## LaCu3S3 (lanthanum copper sulfide) (space group R-3), Se-for-S substitution, substitution level 1/12
N12 results
theoretical largest Eg near the Fermi energy: 1.402 eV
theoretical highest occupied to lowest unoccupied eigenvalue gap: 1.402 eV